KCdP (P4/nmm)
functional: DFT (r2SCAN)
energy above the convex hull of competing phases: -92 meV/atom